Computed values

PBEsol ΔSCF on r2SCAN geometries predicts that Rh_Hf in monoclinic hafnium dioxide in P21/c (charge -3, atom: Hf with 7 O at 2.06 to 2.31 Å and 1 Rh at 2.70 Å, 2.7 Å from the defect) (remark: such values missed their lab check, which had only other elements; the frozen core may make Hf's shifts 10 to 20% too large) has a change in hafnium 4f binding energy from its perfect-crystal value of -0.97 eV.
DFT-r2SCAN gives near-interface oxygen vacancy in a-Al2O3/a-InGa3Zn2O8 (with the Fermi level at the a-InGa3Zn2O8 VBM and O2 molecules as reference state, 2.8 Å into a-InGa3Zn2O8 from interface 2, bonds to 3 gallium and 1 zinc) (remark: one site in one model; not checked against measurements) a ΔEf, charge state +1 of 2.72 eV and a ΔEf, charge state 0 of 4.33 eV.
optB88-vdW//rev-vdW-DF2 predicts that HBr adsorbed on Al-terminated Al3Ti(110) (remark: the same calculation in rev-vdW-DF2 missed its lab check) has an E_ads (negative if bound) of -0.31 eV.
r2SCAN-D4//PBE0-D3(BJ) predicts that the gas-phase reaction TeCl(NEtMe) → TeCl + NEtMe (remark: not checked against measurements; spin-orbit coupling is treated only roughly) has a ΔH_diss(298 K) of the bond of 175.4 kJ mol⁻¹.
HSE06 on r2SCAN geometries predicts that an O atom (bonded to 2 In and 2 Ga; 3.11 Å from the defect) at an O vacancy holding two H (charge +2; as one H on metal and a hydroxyl; the missing O was bonded to 1 In and 2 Ga; nearest metals In at 2.0 Å, Ga at 2.2 Å, Ga at 2.2 Å, Ga at 3.2 Å and In at 3.3 Å) in amorphous indium gallium oxide with an atomic In:Ga ratio of 1:1 (remark: such values missed their lab check; a learned potential made the glass; the structure isn't a minimum in HSE06) has a C_Q(¹⁷O) of 4.11 MHz.
HISS predicts that Au on Si's site in beta-Si3N4 in P63/m (net spin 0 μB at charge -1 and 1 μB at charge -2, in a metastable form at charge -1) (remark: a lower electronic state was found; such values missed their lab check) has an E_rel (q = -1, from the q = -2 geometry) of 0.71 eV, a mean number of phonons emitted (Huang–Rhys factor) on relaxing in charge state -1 from the charge -2 geometry of 24, an effective mode energy in charge state -1, one-dimensional -1/-2 configuration coordinate of 23 meV, an E_rel (q = -2, from the q = -1 geometry) of 0.74 eV, a mean number of phonons emitted (Huang–Rhys factor) on relaxing in charge state -2 from the charge -1 geometry of 26 and an effective mode energy in charge state -2, one-dimensional -1/-2 configuration coordinate of 22 meV.
DFT-PBEsol predicts that ferroelectric Pca21-phase Hf0.75Zr0.25O2 with uncompensated V_O (6.25% of O sites) (0 GPa, Hf24Zr8O60 quasirandom supercell, single configuration, single domain, 1-axis on the long axis, 3-axis on the polarization vector as defined from cubic fluorite) (remark: not checked against measurements) has a piezoelectric coefficient d33 of -4.4 pm/V, a piezoelectric coefficient d31 of -0.9 pm/V, a piezoelectric coefficient d32 of -1.9 pm/V, a piezoelectric coefficient d15 of -1.2 pm/V, a piezoelectric coefficient d24 of 8.0 pm/V and a thin-film piezoelectric coefficient d33,f along c, substrate-clamped of -5.37 pm/V.
ωB97M-V//ωB97X-D3(BJ) gives electron-impact dissociative attachment of InCl2(NC4H8) gas forming InCl(NC4H8) and Cl⁻ (ligand: pyrrolidino) (remark: not checked against measurements) a thermochemical threshold at 0 K of 0.06 eV.
PBEsol + transition-state theory with r2SCAN vibrations predicts that Hf_i in hafnium disilicide in Cmcm (remark: the same calculation in r2SCAN missed its lab check on diffusion in compounds; its lowest form is Hf on Si's site plus Si interstitial; a lower path may exist) has a log10 Dd ∥ a (defect diffusivity in cm²/s, T = 300 °C) of -11.4.
PW6B95-D3(BJ)//ωB97X-D3(BJ) predicts that the post-reaction complex for the gas-phase ligand metathesis In(CH3)3 + BCl3 → In(CH3)2Cl + BCl2CH3 (2S+1 = 1) (remark: not checked against measurements) has an enthalpy relative to the separated reactants at 298 K of -149.0 kJ mol⁻¹.
LAK on r2SCAN geometries gives a Ga atom (bonded to 4 O; 2.93 Å from the defect) at interstitial H (charge +1; as a hydroxyl; nearest metals Zn at 2.5 Å, Zn at 2.5 Å, Zn at 2.5 Å, Zn at 2.9 Å and Ga at 2.9 Å) in amorphous gallium zinc oxide with an atomic Ga:Zn ratio of 1:2 (remark: such values missed their lab check; a learned potential made the glass) a nuclear quadrupole coupling constant C_Q of ⁷¹Ga of 10.9 MHz.
LAK on r2SCAN geometries predicts that diamond-structure Si (Fd-3m) in which Sn replaces 0.463% of the atoms (N_Sn = 2.3×10²⁰ cm⁻³) (periodic neutral impurities, r2SCAN lattice of the undoped host, spin-orbit coupling neglected) (remark: the same calculation in HSE06 missed its lab check) has a theoretical energy gap change due to doping, between the band edges of host character of -0.012 eV.
DFT-PBEsol gives monoclinic (P21/c) HfO2 with Mn on 6.25% of the cation sites and compensating vacancies on 3.12% of the O sites (stress-free, one quasi-random Hf30Mn2O62 cell) (remark: not checked against measurements) a shortest edge length of the pseudo-cubic unit cell of 5.106 Å, a bpc (apc ≤ bpc ≤ cpc) of 5.151 Å and a length of the longest pseudocubic cell edge of 5.280 Å.
transition-state theory on r2SCAN+rVV10 gives RuO4 adsorbed on (101)-oriented α-cristobalite SiO2 with single ≡Si–OH groups at a surface concentration of 4.9 nm⁻² (1.63 nm² of surface per supercell) (remark: not checked against measurements) a molecular desorption activation energy from the local Arrhenius slope at 250 °C of 0.34 eV, a log10 of the frequency factor for molecular desorption in s⁻¹ at 250 °C of 15.1, a lg(k_des/s⁻¹), molecular desorption, T = 150 °C of 11.1, a lg(k_des/s⁻¹), molecular desorption, T = 250 °C of 11.9, a lg(k_des/s⁻¹), molecular desorption, T = 350 °C of 12.4 and a lg(k_des/s⁻¹), molecular desorption, T = 450 °C of 12.7.
DFT-r2SCAN predicts that the metal with the most spin at an O vacancy (charge +1) in non-crystalline Ga2O3 (remark: not checked against measurements; a learned potential made the glass; this method's Ga and In couplings were 30 to 70% too small in two measured radicals; the isotropic part lacks core polarization; such forms are almost never the stable ones; some sites may ionize in a larger cell; some sites aren't minima in HSE06) has an isotropic ⁶⁹Ga hyperfine coupling (mean over 35 sites where that is Ga) of 2701 MHz, an isotropic ⁶⁹Ga hyperfine coupling (lowest of 35 sites where that is Ga) of 1145 MHz, an isotropic ⁶⁹Ga hyperfine coupling (highest of 35 sites where that is Ga) of 5207 MHz, a scatter (1σ) of the isotropic ⁶⁹Ga hyperfine coupling (over 35 sites where that is Ga) of 1015 MHz, an isotropic ⁶⁹Ga hyperfine coupling (mean over the 26 sites where it's bonded to 3 O) of 2955 MHz and an isotropic ⁶⁹Ga hyperfine coupling (mean over the 8 sites where it's bonded to 4 O) of 2002 MHz.
r2SCAN-D4//ωB97X-D3(BJ) gives the reactant complex of the gas-phase reaction MoO2Br2 + Si(NH2)(OSiH3)3 → MoO2(NHSi(OSiH3)3)Br + HBr (singlet; second reactant: a molecular model of an amino group on oxide; surface modeled: silicon oxynitride) (remark: not checked against measurements) an enthalpy relative to the separated reactants at 298 K of -64.6 kJ mol⁻¹.
ωB97M-V//ωB97X-D3(BJ) gives the appearance of I⁺ from gaseous SrI2 under electron impact (co-products: SrI + 2 e⁻) (remark: not checked against measurements) a thermochemical threshold at 0 K of 14.01 eV.
r2SCAN+rVV10 gives W(CO)6 on the clean Ti-terminated TiN(111) surface (molecularly adsorbed at 1.08 per nm²) (remark: the slab's magnetism is unchecked; the slab's magnetism is probably much exaggerated) an energy cost of deforming the surface to its adsorbed geometry of 2.22 eV, a distortion energy of the adsorbate, E_dist,ads of 14.90 eV, a ΔE_int of the deformed adsorbate and slab of -27.12 eV and an adsorption energy contribution from nonlocal vdW correlation of -1.05 eV.
RPBE ΔSCF on r2SCAN+rVV10 geometries gives a surface O atom (bonded to 2 Ru, and to C of the adsorbate; 0.5 Å above the adsorbate-free surface's top heavy atom) beside intact adsorbed hexafluorobutadiene on Ru(0001), with a quarter layer of O in hcp hollows (2×2) (coverage 0.99 per nm²) (remark: its lab check passed, but had no case like this; at best metastable, as a reacted form is lower; a bond of the surface opens) an O 1s binding energy (referenced to the Fermi level, calibrated to one measured line) of 531.19 eV.
r2SCAN+rVV10 gives B2H6 on clean α-Al2O3(0001) (molecularly adsorbed at 0.73 per nm²) an energy cost of deforming the surface to its adsorbed geometry of 0.11 eV, a distortion energy of the adsorbate, E_dist,ads of 0.06 eV, a ΔE_int of the deformed adsorbate and slab of -0.83 eV and an adsorption energy contribution from nonlocal vdW correlation of -0.21 eV.
RPBE on r2SCAN geometries predicts that an In atom occupying an Ru site in amorphous Ru50Ta50 (site-averaged) (remark: the same calculation in r2SCAN missed its lab check; a learned potential made the glass; only 1 site gave a value; sites were chosen for an easy hop of the host's atom) has a relative activation energy for vacancy hopping vs Ru (barrier difference less binding) of -0.77 eV.
PBE0-D3(BJ)//ωB97X-D3(BJ) gives the electron-impact fragmentation of SiCl2(NH3) gas into the anion SiCl2⁻ and the cation NH3⁺ (remark: not checked against measurements) a thermochemical threshold at 0 K of 9.65 eV.
B2GP-PLYP-D3(BJ)//ωB97X-D3(BJ) gives gaseous W(CO)3⁺ (doublet, cation of: tricarbonyltungsten) a quartet-state electronic energy with respect to the doublet state of 0.42 eV.
LAK on r2SCAN geometries gives a Zn atom (bonded to 3 O; 2.55 Å from the defect) at interstitial H (charge -1; as a hydroxyl; nearest metals Ga at 2.4 Å, Zn at 2.5 Å, In at 2.6 Å, Zn at 2.7 Å and Ga at 3.1 Å) in amorphous In-Ga-Zn oxide (In:Ga:Zn = 2:1:1) (remark: such values missed their lab check; a learned potential made the glass; metals trap two of the electrons, and in HSE06 such forms are almost never as stable as charge +1; includes a lasting rearrangement of the glass) an electric quadrupole interaction constant C_Q(⁶⁷Zn) of 33.7 MHz.
r2SCAN + a Boltzmann size-effect model gives titanium aluminium carbide 312 MAX phase ((10-10)-oriented single crystal, current direction [-12-10], completely diffuse boundary scattering at the surfaces) (remark: not checked against measurements; its bulk resistivity comes from a calculation that missed its lab check) a ρ_film (5 nm, 295 K) of 30.1 micro-ohm cm, a ρ_film (10 nm, 295 K) of 21.3 micro-ohm cm and a ρ_film (20 nm, 295 K) of 16.4 micro-ohm cm.
HSE06 on r2SCAN+rVV10 geometries predicts that a 5-layer stack of MoS2 in AbA CaC BcB AbA BaB stacking (site order: bottom to top, uppercase = anion) (remark: not checked against measurements) has a vacuum-aligned CBM at K (top-side vacuum reference) of -4.218 eV, a layer 1 character of the conduction-band minimum (bottom layer = 1) of 0.00 %, a layer 2 character of the conduction-band minimum (bottom layer = 1) of 0.00 %, a layer 3 character of the conduction-band minimum (bottom layer = 1) of 0.00 %, a layer 4 character of the conduction-band minimum (bottom layer = 1) of 100 % and a layer 5 character of the conduction-band minimum (bottom layer = 1) of 0.00 %.
DFT-HSE06 predicts that Ti_i in wurtzite gallium mononitride in P63mc (charge +3, spin 1/2, about Cs symmetry, nucleus: Ti with 6 N at 1.83 to 2.68 Å and 5 Ga at 2.46 to 2.58 Å, part of the defect and with the most spin) (remark: transition-metal guests' couplings missed their lab check; the orbital term is left out, and may be large) has an A_dip(⁴⁷Ti) (A∥ = A_iso + 2A_dip) of 14.8 MHz.
LAK on r2SCAN geometries predicts that an O atom (bonded to 2 In, 1 Ga and 1 Zn at 1.85 to 2.19 Å) in a-InGaZnO4 cooled at a rate of 3 × 10¹² K/s (quenched, defect-free, sample ID 4) (remark: such values missed their lab check; a learned potential made the glass; the sign means little, as η is near 1) has a C_Q(¹⁷O) of -2.38 MHz.
DFT-r2SCAN gives Ca_i in diamond cubic elemental silicon in Fd-3m (total magnetic moment 0 μB for q = +2 and 1 μB for q = +1) (remark: depends on the cell's size; such energies were too low in their lab check) an Eem for electron capture at q = +2 (vertical, if radiative) of 0.21 eV, a vertical optical transition energy for electron ionization at q = +1 of 0.24 eV, a classical (Franck-Condon) emission energy for radiative hole capture at charge +1 of 0.54 eV and a vertical photoionisation energy for hole release from charge state +2 of 0.56 eV.
DLPNO-CCSD(T)/CBS//B3LYP-D4 plus ωB97M-V/SMD solvation gives the aqueous cleavage of the Si-Si bond of SiH2(OH)-SiH2CH3 (a cluster model of carbon-doped silicon) by F⁻ (3 extra explicit H2O, [etchant] = 1 M, associative pathway) (remark: this method missed its lab check) a G(reactant complex) − G(separated reactants) at 25 °C of 23.5 kJ mol⁻¹, a ΔG(INT1, adduct) at 25 °C relative to separated reactants of 41.3 kJ mol⁻¹, a ΔG(separated reactants → TS2) for Si–Si bond cleavage at 25 °C of 89.7 kJ mol⁻¹, a Gibbs free energy of the second intermediate (bond cleaved, new group on the central atom) relative to the separated reactants at 25 °C of 80.4 kJ mol⁻¹, a ΔG(TS3, 2 H transfers) vs. separated reactants at 25 °C of 82.0 kJ mol⁻¹ and a ΔGPC relative to isolated reactants (T = 25 °C) of -70.8 kJ mol⁻¹.
ωB97M-V/SMD//B3LYP-D4 gives the aqueous reaction CH3COOH + Si(OH)3(OAl(OH)2(H2O)) → Al(OH)2(OC(O)(CH3))(H2O) + Si(OH)4 (undissociated species, c = 1 mol/L, pure H2O as implicit solvent only) (remark: checked against only a few measurements) a Gibbs free energy of reaction at 25 °C of 7.2 kJ mol⁻¹ and an electronic reaction energy of 11.3 kJ mol⁻¹.
scalar-relativistic r2SCAN predicts that an isolated pair of neutral C and I atoms (lowest electronic state found) has a HOMO level at 1.8 Å separation of -4.88 eV and a HOMO level at 2 Å separation of -5.39 eV.